First-principles data

beta-Si3N4, Fe at the Si position, charge 0, spin 2, about Cs symmetry, nucleus: N with 2 Si at 1.73 Å and 1 Fe at 1.83 Å, 1.83 Å from the atom with the most spin; hybrid DFT (HSE06) (remark: the ground state is unsure); principal ¹⁴N hyperfine value (smallest in size): 1.04 MHz; principal ¹⁴N hyperfine value (middle in size): 2.63 MHz; principal ¹⁴N hyperfine value (largest in size): 7.64 MHz; core-polarization part of the isotropic ¹⁴N hyperfine coupling: -1.19 MHz
tetragonal rutile SnO2, N at the O position, charge 0, spin 1/2, about C2v symmetry, nucleus: N with 3 Sn at 2.10 to 2.11 Å, part of the defect and with the most spin; hybrid DFT (HSE06); principal ¹⁴N hyperfine value (smallest in size): -10.0 MHz; principal ¹⁴N hyperfine value (middle in size): -10.5 MHz; principal ¹⁴N hyperfine value (largest in size): 114 MHz; core-polarization part of the isotropic ¹⁴N hyperfine coupling: -42.9 MHz
gallium nitride (GaN), Li at the Ga position, charge 0, spin 1, about Cs symmetry, nucleus: N with 3 Ga at 1.89 to 1.91 Å and 1 Li at 1.91 Å, 3.4 Å from the atom with the most spin, mean of 2 alike; hybrid DFT (HSE06); principal ¹⁴N hyperfine value (smallest in size): 0.78 MHz; principal ¹⁴N hyperfine value (middle in size): 1.42 MHz; principal ¹⁴N hyperfine value (largest in size): 5.01 MHz; core-polarization part of the isotropic ¹⁴N hyperfine coupling: -1.54 MHz
hafnium zirconium oxide (HfZrO4) (Pc, #7), interstitial N, polar orthorhombic phase, Hf and Zr in alternate (001) planes, charge +2, spin 1/2, about C1 symmetry, nucleus: N with 2 O at 1.31 to 1.37 Å, 1 Zr at 2.16 Å and 1 Hf at 2.37 Å, part of the defect and with the most spin; hybrid DFT (HSE06); principal ¹⁴N hyperfine value (smallest in size): 0.83 MHz; principal ¹⁴N hyperfine value (middle in size): 2.08 MHz; principal ¹⁴N hyperfine value (largest in size): 111 MHz; core-polarization part of the isotropic ¹⁴N hyperfine coupling: -36.1 MHz